According to LDA, Zr$_{3}$S$_{2}$Te$_{2}$Se$_{2}$ (P1, #1) (P1 order with 53% unlike pairs) (remark: doubtful: it includes the strain energy of another functional's geometry) has a formation energy of -1.3 eV per atom.

According to HSE06, BeFeSi (I4mm, #107) has a formation energy of -0.1 eV per atom.

According to PET-MAD-S 1.6 (machine-learned potential), Hf$_{2}$Si$_{3}$C$_{2}$Ge$_{3}$ (R3m, #160) has a formation energy of 0.2 eV per atom.

At the r²SCAN level, BaFeCoP2O8 (R3) shows a formation energy of -2.4 eV per atom.

According to r²SCAN, Sc5CuSe6S2 (R3m) has a formation energy of -1.8 eV per atom.

According to MACE-MPA-0 (machine-learned potential), V$_{2}$WFe$_{2}$ (R-3m, #166) has a formation energy of 0.0 eV per atom.

At the HSE06 level, Ca$_{2}$ScPt$_{7}$P$_{3}$ (I-4m2, #119) shows a formation energy of -1.2 eV per atom.

At the r²SCAN level, Ag3Sn4 (R-3m) (remark: doubtful: it includes the strain energy of another functional's geometry) shows a formation energy of 0.2 eV per atom.

At the BLYP level, TaCu$_{2}$ (Fd-3m, #227) (remark: doubtful: it includes the strain energy of another functional's geometry) shows a formation energy of 0.2 eV per atom.

According to PET-OMat-S (machine-learned potential), HfPd$_{3}$Si$_{4}$ (Pm, #6) has a formation energy of -0.4 eV per atom.

At the SCAN+rVV10 level, PbCdSn$_{2}$Se$_{4}$ (I4/mmm, #139) (remark: doubtful: it includes the strain energy of another functional's geometry) shows a formation energy of -0.5 eV per atom.

According to SevenNet-l3i5 (machine-learned potential), SrCu (P6$_{3}$/mmc, #194) has a formation energy of -0.1 eV per atom.

According to MACE-MPA-0 (machine-learned potential), Bi$_{3}$NbO$_{7}$ (C222$_{1}$, #20) has a formation energy of -1.9 eV per atom.

According to r²SCAN, AuSb3O6 (P2/m) has a formation energy of -1.0 eV per atom.

According to optB88-vdW, MoWRu$_{2}$Ni$_{4}$Si$_{10}$ (C2, #5) (remark: doubtful: it includes the strain energy of another functional's geometry) has a formation energy of -0.2 eV per atom.

According to r²SCAN, SrPtZnAs$_{2}$ (I-4m2, #119) has a formation energy of -0.7 eV per atom.